Calculated properties

Q: What does r²SCAN+rVV10 give for the reaction Hf(OtBu)4 → C16H35HfO4* + H* (by C-H scission; Hf(OtBu)4 = tetrakis(tert-butoxo)hafnium) at a full inhibitor layer of trimethoxy(propyl)silane (bound by Si(nPr)(OMe)3 → SiC6H15O3* + ½ H2; 1.9 per nm²), less one molecule per cell, on bare Ru(0001) (1.57 nm² cell)?
A: The interatomic distance between the reacting carbon and hydrogen atoms at the transition state is 1.56 Å, the interatomic distance between the reacting hydrogen and ruthenium atoms at the transition state is 1.70 Å and the interatomic distance between the reacting carbon and ruthenium atoms at the transition state is 2.30 Å.

Q: What does r²SCAN-D4//ωB97X-D3(BJ) give for gaseous MoClBr4⁻ (triplet, anion of: tetrabromochloromolybdenum) (remark: the singlet is spin-contaminated, so the true gap is probably about twice this)?
A: The relative electronic energy of the singlet (triplet = 0) is 0.38 eV.